Simulation summary

Formula; Case; Theory; Remark; Average bond length in cation layer 1 from the surface with the higher vacuum level [Å]; Average bond length in cation layer 2 from the surface with the higher vacuum level [Å]; Average bond length in cation layer 3 from the surface with the higher vacuum level [Å]; Average bond length in cation layer 4 from the surface with the higher vacuum level [Å]; Average bond length in cation layer 5 from the surface with the higher vacuum level [Å]
a free-standing (211) film of 5 cation layers cut from antipolar orthorhombic (Pbca) Hf0.5Zr0.5O2; indexed on a 10.0 × 5.2 × 5.1 Å cell, Hf and Zr in alternate planes, with 8 H2O taken up on each face per 90 Å² cell; r2SCAN+rVV10; "not checked against measurements; some molecules are loosely bound and turn easily; sensitive to the arrangement of H"; 2.138; 2.142; 2.142; 2.141; 2.145